DFT results

Crystal, Space group, Case, Functional, Remark, Effective mass of electrons [m_e]
Zn3SSeTe, Imm2, -, r2SCAN, -, 0.14
ReTe2, P-1, "sheet, 1 layer", rVV10, -, 1.14
Be2Si2AsP3, Pm, -, HSE06, -, 0.34
CdI2-type SiS₂, -, "ultrathin sheet, 3 monolayers", HISS, -, 0.26
Mg₃HgTeSe₃, R3m, -, mBEEF, -, 0.18
SrIn2P2, R-3m, -, PBEsol, doubtful: the gap is so narrow that the bands may be inverted, 0.05
SrHBr₂, Pm, -, r2SCAN, -, 0.59
Cd₃Zn₂Te₄Se, Cm, -, PBEsol, -, 0.06